Simulation summary

The reaction C2F3O2* + H2 → CF3COOH + H* at a full inhibitor layer of CF3COOH (bound by CF3COOH → C2O2F3* + ½ H2; 6.1 per nm²) on bare (111) face of copper (1.48 nm² surface unit cell) was studied in r²SCAN+rVV10, where its d_TS(H–O) of the bond formed in the reaction equals 1.09 Å, its interatomic H–H distance at the TS for a bond that breaks equals 1.22 Å, its O-Cu interatomic distance at the TS geometry (min. of 3 bonds broken in the reaction) equals 2.10 Å, its longest of the 3 scissile O–Cu bond lengths in the TS geometry equals 2.92 Å, its lower bound on the saddle-point imaginary frequency equals 593 cm^-1 and its zero-point energy correction to the transition-state energy relative to the separated reactants equals 0.09 eV. The reaction O-H* + Y(MeCp)3 → O-Y(MeCp)2* + MeCpH (Y(MeCp)3 = tris(methylcyclopentadienyl)yttrium) at a full inhibitor layer of aniline (bound by aniline + OH* → C6H6N* + H2O; 4.2 per nm²) on amorphous HfO2 surface with an OH density of 6.7 nm⁻² (1.19 nm² surface unit cell) was studied in rev-vdW-DF2//r²SCAN+rVV10 (remark: not checked against measurements; a surface atom is drawn up, over an unknown barrier; from a constrained structure, not a true saddle; one patch of a glass that a learned potential made), where its TS energy relative to separated reactants equals 2.55 eV, its activation barrier from the adsorbed state equals 3.31 eV and its ΔE_TS = E_TS(with inhibitor) − E_TS(without inhibitor), best site on each surface equals 3.37 eV. Within rev-vdW-DF2//r²SCAN+rVV10, the reaction [C4H9S]* + Mo(C6H6)2 → [C4H9S]Mo(C6H6)* + C6H6 at a full inhibitor layer of butanethiol (bound by BuSH → C4H9S* + ½ H2; 6.1 per nm²), less one molecule per cell, on bare (110) face of tungsten (1.48 nm² surface unit cell) (remark: not checked against measurements; a spectator ligand has slipped on or left its metal; a structure isn't fully relaxed; the reference layer relaxed to a lower form) is found to have a reaction energy with the products still adsorbed, referenced to the separated reactants of 1.16 eV. Within transition-state theory on optB88-vdW//r²SCAN+rVV10, the reaction C2H6ClSi* → CH3* + CH3ClSi* at a full inhibitor layer of dichlorodimethylsilane (bound by SiMe2Cl2 → SiC2H6Cl* + Cl*; 1.7 per nm²) on clean (100)-oriented TiN surface (1.78 nm² surface unit cell) (remark: r2SCAN+rVV10 missed its lab check on layers' densities and losses; with estimated vibrations) is found to have an Arrhenius activation energy E_a,f of the forward step, T = 250 °C of 1.74 eV, a log10[k₊ (s⁻¹)] for the forward reaction at 250 °C of -3.5 and a log10 of the gross forward rate per site in s⁻¹ at 250 °C, not corrected for the reverse reaction of -3.5. The reaction [C8H11O2Si]* + Mo(CO)6 → [C8H11O2Si]Mo(CO)5* + CO at a full inhibitor layer of trimethoxy(phenyl)silane (bound by SiPh(OMe)3 + H* → SiC8H11O2* + CH4O; 1.8 per nm²) on amorphous Al2O3 surface with an OH density of 7.2 nm⁻² (1.11 nm² surface unit cell) was studied in ωB97M-V//r²SCAN+rVV10 (remark: not checked against measurements; one patch of a glass that a learned potential made; the slab has a lower form), where its TS energy relative to separated reactants equals 0.55 eV, its activation barrier from the adsorbed state equals 1.27 eV, its reaction energy with the products still adsorbed, referenced to the separated reactants equals 0.01 eV and its reaction energy between isolated reactants and isolated products equals 0.10 eV. Within transition-state theory on HSE06-D3(BJ)//r²SCAN+rVV10, the reaction C8H18O3P* + H2 → OctPO3H2 + H* at a full inhibitor layer of octylphosphonic acid (bound by OctPO3H2 + NH2* → PC8H18O3* + NH3; 4.3 per nm²) on amorphous Si3N4 with surface densities of 4.3 NH2 and 4.3 NH per nm² (in-plane cell area 1.16 nm², pressure of the gas 10 Pa) (remark: r2SCAN+rVV10 missed its lab check on layers' densities and losses; its edge-sharing tetrahedra may be unusually reactive; one patch of a glass that a learned potential made; the slab has a lower form) is found to have a log10 of the backward rate constant (s⁻¹) at 250 °C of -1.8, an E_a,des of the gaseous product at 250 °C (Arrhenius) of 2.11 eV, a log10(k_des/s⁻¹) of the gaseous product at 250 °C of 0.4 and a base-10 logarithm of the reactive sticking coefficient, 250 °C of -28.0. Within optB88-vdW//r²SCAN+rVV10, the reaction O-[C3H9Si]* + ZrCp(NMe2)3 → O-Zr(C5H5)(NMe2)2* + [C3H9Si]NMe2 (ZrCp(NMe2)3 = (cyclopentadienyl)tris(dimethylamido)zirconium) at a full inhibitor layer of (dimethylamino)trimethylsilane (bound by SiMe3(NMe2) + H* → SiC3H9* + C2H7N; 2.8 per nm²), less one molecule per cell, on amorphous SiO2 surface with an OH density of 4.1 nm⁻² (1.45 nm² surface unit cell) (remark: not checked against measurements; a spectator ligand has slipped on or left its metal; one patch of a glass that a learned potential made; the slab has a lower form) is found to have a reaction energy with the products still adsorbed, referenced to the separated reactants of -0.12 eV. The reaction CH3S* + H2O → MeSH + OH* at a full inhibitor layer of methanethiol (bound by MeSH → CH3S* + ½ H2; 6.3 per nm²) on bare (0001) face of ruthenium (1.57 nm² surface unit cell) was studied in optB88-vdW//r²SCAN+rVV10 (remark: r2SCAN+rVV10 missed its lab check on layers' densities and losses; a higher saddle may lie on the way), where its activation barrier from the adsorbed state equals 1.07 eV and its TS energy relative to separated reactants equals 0.61 eV. The reaction HfCl4 → HfCl3* + Cl* at a full inhibitor layer of butylphosphonic acid (bound by BuPO3H2 → PC4H10O3* + H*; 2.8 per nm²), less one molecule per cell, on OH-covered wurtzite CoO(0001) (5.7 bridging OH/nm²) as a model for the native oxide on Co (in-plane cell area 1.40 nm², pressure of the gas 10 Pa) was studied in transition-state theory on HSE06-D3(BJ)//r²SCAN+rVV10 (remark: not checked against measurements; from a constrained structure, not a true saddle; no saddle was found; with estimated vibrations), where its log10 of the gross forward rate per site in s⁻¹ at 250 °C, not corrected for the reverse reaction equals 4.1. Within transition-state theory on HSE06-D3(BJ)//r²SCAN+rVV10, H2 adsorbed on amorphous TiO2 (4.1 OH nm⁻²) after the ligand exchange O-H* + RuCp2 → O-Ru(C5H5)* + CpH (1.46 nm² surface unit cell) (remark: not checked against measurements; includes a rearrangement of the surface; one patch of a glass that a learned potential made) is found to have an Arrhenius activation energy for molecular desorption (250 °C) of 0.30 eV, a log10 of the rate coefficient for molecular desorption in s⁻¹ at 150 °C of 11.9, a log10 of the rate coefficient for molecular desorption in s⁻¹ at 250 °C of 12.5 and a log10 of the rate coefficient for molecular desorption in s⁻¹ at 350 °C of 13.0. The reaction Ru(tmm)(CO)3 → Ru(tmm)(CO)2* + CO (Ru(tmm)(CO)3 = tricarbonyl(trimethylenemethane)ruthenium) at a full inhibitor layer of (dimethylamino)trimethylsilane (bound by SiMe3(NMe2) + H* → SiC3H9* + C2H7N; 3.4 per nm²) on Si(100)-(2×1), with one OH and one H on each dimer, and every OH on the same side of the row (1.18 nm² cell) was studied in HSE06-D3(BJ)//r²SCAN+rVV10 (remark: not checked against measurements; a surface atom is drawn up, over an unknown barrier; from a constrained structure, not a true saddle; its electronic state is in doubt; other bonds change too), where its TS energy relative to separated reactants equals 5.67 eV, its activation barrier from the adsorbed state equals 6.09 eV and its ΔE_TS = E_TS(with inhibitor) − E_TS(without inhibitor), best site on each surface equals 4.52 eV. The initial uptake of tricarbonyl(trimethylenemethane)ruthenium with no inhibitor on bare Rh(111) versus amorphous SiO2 with 4.1 OH per nm² (precursor at 10 Pa) was studied in transition-state theory on optB88-vdW//r²SCAN+rVV10 (no better than guessing on published processes) (remark: r2SCAN+rVV10 missed its lab check on sticking probabilities; first steps on ideal surfaces, not a film's selectivity; one patch of a glass that a learned potential made; the reference surface relaxed to a lower form; the slab has a lower form; this approach missed its lab check on selectivity; uptake on Rh(111) may be too high), where its log10(R_Rh(111)/R_SiO2) for uptake at 150 °C equals 4.6. Within transition-state theory on optB88-vdW//r²SCAN+rVV10, the reaction MoO2Cl2 → MoO2Cl* + Cl* at a full inhibitor layer of CF3C2H4SH (bound by CF3C2H4SH → C3H4SF3* + ½ H2; 5.9 per nm²) on bare Mo(110) (1.54 nm² cell, gas at 10 Pa) (remark: not checked against measurements; from a constrained structure, not a true saddle; the inhibitors move aside, over an unknown barrier; the rate leaves out the wait in a deeper state, so may be far too fast; the top may be a constrained point on the way into the layer; with estimated vibrations) is found to have a log10 of the backward rate constant (s⁻¹) at 400 °C of -22.7 and a base-10 logarithm of the reactive sticking coefficient, 400 °C of -27.7. The reaction O-H* + Hf(NMe2)4 → O-Hf(NMe2)3* + HNMe2 (Hf(NMe2)4 = tetrakis(dimethylamido)hafnium) at a full inhibitor layer of (dimethylamino)trimethylsilane (bound by SiMe3(NMe2) + H* → SiC3H9* + C2H7N; 2.5 per nm²), less one molecule per cell, on amorphous Si2N2O functionalized with NH2 at 1.7/nm², OH at 3.4/nm² and NH at 3.4/nm² (in-plane cell area 1.18 nm², pressure of the gas 10 Pa) was studied in transition-state theory on HSE06-D3(BJ)//r²SCAN+rVV10 (remark: not checked against measurements; its edge-sharing tetrahedra may be unusually reactive; one patch of a glass that a learned potential made; the slab has a lower form; with estimated vibrations), where its activation energy of the reaction from the adsorbed state, from the local Arrhenius slope at 250 °C equals 0.60 eV, its log10 of the surface reaction rate constant relative to the adsorbed state, k in s⁻¹, T = 250 °C equals 2.7, its log10 of the backward rate constant (s⁻¹) at 250 °C equals 6.5 and its base-10 logarithm of the reactive sticking coefficient, 250 °C equals -8.6. Within optB88-vdW//r²SCAN+rVV10, the reaction MoCl5 → MoCl4* + Cl* at a full inhibitor layer of 3-hexyne (bound by hexyne → C6H9* + ½ H2; 3.2 per nm²) on distorted cubic TaN(100), bare (1.54 nm² surface unit cell) (remark: not checked against measurements; its electronic state is in doubt; the ideal slab's distortion is peculiar to this cell; the inhibitors move aside, over an unknown barrier) is found to have a reaction energy with the products still adsorbed, referenced to the separated reactants of 0.05 eV. The reaction Ru(cymene)(C6H7)* + H2 → RuH(C6H7)(cymene·H)* on Cu2O(100) with 5.6 bridging OH per nm² (a model of copper's native oxide), carrying the product of Ru(cymene)(chd) → C16H21Ru* + H* (by C-H scission, and then H2O leaves to the gas, taking the surface's OH with it) (1.43 nm² surface unit cell) was studied in HSE06-D3(BJ)//r²SCAN+rVV10 (remark: not checked against measurements; a lower path may exist; the precursor's own reaction is doubtful), where its activation barrier from the adsorbed state equals 1.66 eV and its TS energy relative to separated reactants equals 1.54 eV. Within transition-state theory on r²SCAN+rVV10, the reaction O-H* + Zr(NMe2)4 → O-Zr(NMe2)3* + HNMe2 (Zr(NMe2)4 = tetrakis(dimethylamido)zirconium) on non-crystalline RuO2 skin on Ru(0001) carrying 3.8 OH groups per nm² (native oxide of ruthenium, modelled) (in-plane cell area 1.57 nm², pressure of the gas 10 Pa) (remark: this method missed its lab check on sticking probabilities; one patch of a glass that a learned potential made) is found to have a log10 of the backward rate constant (s⁻¹) at 250 °C of 10.6 and a base-10 logarithm of the reactive sticking coefficient, 250 °C of 0.0. MoCl5 adsorbed on a full inhibitor layer of (dimethylamino)trimethylsilane (bound by SiMe3(NMe2) + H* → SiC3H9* + C2H7N; 3.3 per nm²) on Si-OH/Ge-H-terminated Si0.5Ge0.5(100), every dimer having OH on its Si and H on its Ge, on alternate sides of the row (in-plane cell area 1.22 nm², pressure of the gas 10 Pa) was studied in transition-state theory on rev-vdW-DF2//r²SCAN+rVV10 (remark: not checked against measurements; one random arrangement of the alloy; with estimated vibrations), where its base-10 logarithm of the equilibrium fractional coverage of the intact adsorbate at 400 °C, without reactions equals -8.4.